First-principles data

r²SCAN gives V5Ru (Cmmm) a unit cell dimension a of 4.230 Å, a b-axis lattice constant of 8.945 Å, a lattice parameter c of 4.167 Å, a ρ of 7.493 g/cm3 and an average nearest-neighbor distance ⟨dNN⟩ of 2.558 Å. r²SCAN predicts that LaPtGe2Sn (I4mm) has a unit cell dimension a of 4.679 Å, a lattice parameter c of 10.13 Å, a ρ of 8.959 g/cm3 and an average nearest-neighbor distance ⟨dNN⟩ of 2.704 Å.